Simulation summary

crystal	space group	functional	remark	ΔHf [eV atom⁻¹]
rhombohedral CuLuOS	R3̄m	HSE06	doubtful: it includes the strain energy of another functional's geometry	-2.17